Simulation summary

Calculations on self-diffusion along the Σ9 (221)[1$\bar{1}$0] symmetric tilt GB in fcc Ir with r2SCAN (remark: this method missed its lab check) yield a vacancy migration barrier along [1$\bar{1}$0] (Ir vacancy) of 1.43 eV, a vacancy migration barrier along [11$\bar{4}$] (Ir vacancy) of 1.56 eV, an E$_{m}$^SIA along [1$\bar{1}$0] for Ir of 1.47 eV and an E$_{m}$^SIA along [11$\bar{4}$] for Ir of 1.90 eV.

Calculations on a surface N atom (bonded to 4 Al; 0.1 Å below the adsorbate-free surface's top heavy atom) beside the adsorbed product of the step MoO2Cl2 → MoO2Cl* + Cl* on pristine AlN (10$\bar{1}$0) facet (θ = 1.08 nm⁻²) with r²SCAN ΔSCF on r²SCAN+rVV10 geometries (remark: its lab check passed, but had no case like this; the product may have lower forms) yield a N 1s BE (vs. E$_{vac}$ of the adsorbate-free surface, one-point calibration to experiment) of 400.93 eV, a N 1s BE shift from the substrate signal of -0.18 eV, an initial-state component of the N 1s binding energy shift with respect to the substrate line of -0.36 eV and a final-state contribution to the N 1s core-level shift relative to the substrate peak of 0.18 eV.

Calculations on surface decomposition of SiH$_{3}$* to SiH$_{2}$* + H* on the Si termination of NbSi$_{2}$(10$\bar{1}$2) with optB88-vdW//rev-vdW-DF2 (remark: the same calculation in rev-vdW-DF2 missed its lab check) yield an activation energy from the adsorbed reactant of 0.34 eV.

With PBEsol + non-self-consistent spin-orbit coupling on rescaled r²SCAN geometries, we obtain for a free-standing 1.73 nm thick (0001) film of Os in P63/mmc (8 atomic layers) a Fermi-level DOS per atom of 0.777 states/(eV atom).

Calculations on a C atom (bonded to H and 2 C) of intact adsorbed acetylacetone (enol) on pristine InP (110) facet (θ = 0.68 nm⁻²) with r²SCAN on r²SCAN+rVV10 geometries yield a ground-state Bader charge of C of 0.08 e.

With r2SCAN, we obtain for Cu3Al in Pmmn (with the a axis shorter than b) (remark: not checked against measurements) a ballistic conductance per unit area across the (001) plane of 0.933 ×10¹⁵ S/m², a ballistic conductance per unit area across the (100) plane of 1.05 ×10¹⁵ S/m², a ballistic conductance per unit area across the (010) plane of 0.942 ×10¹⁵ S/m², a ballistic conductance per unit area across the (110) plane of 0.997 ×10¹⁵ S/m², a ballistic conductance per unit area across the (101) plane of 1.01 ×10¹⁵ S/m² and a ballistic conductance per unit area across the (011) plane of 0.959 ×10¹⁵ S/m².

Calculations on gaseous RhCp(PMe3) (name: (cyclopentadienyl)(trimethylphosphine)rhodium) with ωB97M-V//ωB97X-D3(BJ) (remark: a ground state's spin is unsure) yield a Rh 4d character of the orbital vacated on vertical ionization of 40 %, a C 2p character of the orbital vacated on vertical ionization of 30 %, a Rh 5s character of the orbital vacated on vertical ionization of 17 %, a P 3p character of the orbital vacated on vertical ionization of 6 % and an RMS radius of the vertically ionized orbital of 1.9 angstrom.

Calculations on the gas-phase protolysis Ir(EtCp)(chd) + HI → Ir(chd)I + EtCpH (EtCpH: 1-ethylcyclopentadiene, chd: 1,3-cyclohexadiene) with r²SCAN-D4//ωB97X-D3(BJ) (remark: the same calculation in ωB97M-V missed its lab check on activation energies; the saddle lies below the separated products) yield an enthalpic barrier at 298 K from infinitely separated reactants along the singlet reaction path of 60.1 kJ/mol.

Calculations on the reaction Zr(acac)3* + F* + Hacac(g) → Zr(acac)4* + HF(g) at a top Zr atom (originally bonded to already come out onto the surface, 6.4 Å from its site, and has 6 F) on F-terminated m-ZrO$_{2}$($\bar{1}$11) (18.0 F nm⁻²) (restructured surface, 1.33 nm² supercell) with r²SCAN+rVV10 (remark: not checked against measurements; a state may be metastable; crowded by its periodic images; includes a rearrangement of the surface; the surface has many rebuilt forms, and lower ones may exist; the surface is metastable, as it has a lower form) yield a ligand uptake energy (negative = exothermic) of 0.76 eV.

Calculations on a Ga atom (bonded to 4 O; 3.23 Å from the defect) at an O vacancy (charge +2; the missing O was bonded to 3 In; nearest metals In at 2.3 Å, In at 2.5 Å, In at 2.7 Å, Ga at 3.2 Å and Ga at 3.6 Å) in reduced-density amorphous InGaZnO$_{4}$ (ρ = 4.75 g cm⁻³) with r2SCAN (remark: such values missed their lab check; a learned potential made the glass; the sign means little, as η is near 1) yield a nuclear quadrupole coupling constant C_Q of ⁷¹Ga of -12.7 MHz and a η$_{Q}$ of 0.91.

With r²SCAN+rVV10, we obtain for the point defect $\mathrm{W_{Ge}}$ in alpha-germanium telluride in R3m (remark: the spin is unsure; this charge state isn't settled) a W local moment for q = +1 (PAW sphere) of 2.35 μ_B.

With PBEsol (partly with r²SCAN force constants) + T-matrix and Boltzmann transport, we obtain for the point defect $\mathrm{Co_{Si}}$ in 4H-silicon carbide in P6$_{3}$mc (4H, Si(h) site, charge state -2, 3 unpaired electrons, free-carrier scattering neglected, defect concentration 1×10²⁰ cm⁻³) (remark: the same calculation in r2SCAN missed its lab check on dopants that give free carriers; the defect's scattering is probably a little low; leaves out scattering by the defect's spin or reorientation; from a small supercell, whose images affect the defect strongly) an in-plane (⊥ c) lattice thermal conductivity at 300 K of 206 W/m·K and a c-axis lattice thermal conductivity κ$_{L}$ at 300 K of 185 W/m·K.